{"compound": "Fe₂BaP₂", "space_group": "I4/mmm", "method": "DFT-r2SCAN", "second-order elastic constant C11 [GPa]": 137, "second-order elastic constant C12 [GPa]": 19.3, "second-order elastic constant C13 [GPa]": 39.6, "second-order elastic constant C33 [GPa]": 98.4, "second-order elastic constant C44 [GPa]": 44.3, "second-order elastic constant C66 [GPa]": 56.0}
{"compound": "Cs2Mn3Te4", "space_group": "Ibam", "method": "r2SCAN+rVV10", "average QTAIM atomic volume of Cs [Å3]": 38.4, "average QTAIM atomic volume of Mn [Å3]": 16.3, "average QTAIM atomic volume of Te [Å3]": 46.8}
{"compound": "NaRb₂BO₃", "space_group": "C2", "method": "DFT-r2SCAN", "effective mass of holes at 3° to the bc-plane normal [m0]": 33}
{"compound": "chloroaniline (C₆H₆ClN)", "space_group": "Pnma", "method": "r2SCAN+rVV10", "Cl quadrupolar coupling magnitude [MHz]": 67.2, "position of the highest-frequency peak in the chlorine NQR spectrum [MHz]": 33.6}
{"compound": "NpCs₂Se₂Br₂", "space_group": "I4/mmm", "method": "r2SCAN+rVV10", "magnetization M [μB per atom]": 0.00}
{"compound": "Y₃SbO₇", "space_group": "Cmcm", "method": "DFT-r2SCAN", "4d orbital population per Y atom (occupied states)": 1.1, "normalized first moment of the occupied Y 4d projected density of states about the VBM [eV]": -2.45, "5s orbital population per Sb atom (occupied states)": 0.7, "normalized first moment of the occupied Sb 5s projected density of states about the VBM [eV]": -7.95, "5p orbital population per Sb atom (occupied states)": 1.1, "normalized first moment of the occupied Sb 5p projected density of states about the VBM [eV]": -4.70}
{"compound": "TlAcSeS", "space_group": "R3m", "method": "r2SCAN+rVV10 shifted to the HSE06 gap", "ordinary index no at 589 nm (E ⊥ c)": 2.74, "refractive index n in the crystallographic c direction at λ = 589 nm": 2.73}
{"compound": "BiLaK₂O₄", "space_group": "P2/m", "method": "DFT-r2SCAN", "density of states effective mass for electrons [m0]": 1.1, "300 K effective density of conduction-band states NC [cm^-3]": 2.7e+19, "ΔE to next CB [eV]": 1.41, "hole effective mass mh* [m0]": 1.3, "mdh* [m0]": 1.7, "VB effective density of states at 300 K [cm^-3]": 5.5e+19}
{"compound": "tantalum iridium telluride (TaIrTe₄)", "space_group": "Cm", "method": "r2SCAN+rVV10", "interband ε2 at 3 eV": 12, "interband ε2 at 5 eV": 11}
{"compound": "ScGe₃Te₆", "space_group": "P2₁/m", "method": "r2SCAN+rVV10", "density of states at the Fermi energy [per eV per atom]": 0.16}
{"compound": "C₆H₉ClINO", "space_group": "P2₁/c", "method": "r2SCAN+rVV10", "average net Bader charge per C atom [e]": 0.00, "average net Bader charge per H atom [e]": 0.34, "average net Bader charge per O atom [e]": -1.24, "average net Bader charge per N atom [e]": -1.22, "average net Bader charge per I atom [e]": 0.15, "average net Bader charge per Cl atom [e]": -0.75}
{"compound": "copper germanium sulfide (Cu₂GeS₃)", "space_group": "Imm2", "method": "DFT-r2SCAN", "absorption cross section per particle volume (C_abs/V) for a small sphere immersed in water, 400 to 700 nm [μm²/μm³]": 7.7, "absorption cross section per particle volume (C_abs/V) for a small sphere immersed in water, 700 to 1350 nm [μm²/μm³]": 3.9}
{"compound": "CrTi₃B₄", "space_group": "Pm", "method": "DFT-r2SCAN", "density of states at the Fermi energy [per eV per atom]": 0.38}
{"compound": "lanthanum titanium oxynitride (LaTiO₂N)", "space_group": "P2₁", "method": "r2SCAN + spin-orbit coupling", "VB spin splitting [meV]": 0.00, "spin-orbit-induced spin splitting in the conduction band [meV]": 2}
{"compound": "Al₆Ag₄Sr", "space_group": "P6̄m2", "method": "DFT-r2SCAN", "bulk modulus [GPa]": 82}
{"compound": "PdRhNiTi", "space_group": "Pmmm", "method": "DFT-r2SCAN", "Ni quadrupolar coupling magnitude [MHz]": 6.22, "position of the highest-frequency peak in the nickel NQR spectrum [MHz]": 3.11, "Vzz(Rh) [×10²¹ V/m²]": -7.05, "η of the EFG at Rh": 0.17, "Vzz(Pd) [×10²¹ V/m²]": -5.12, "η of the EFG at Pd": 0.99}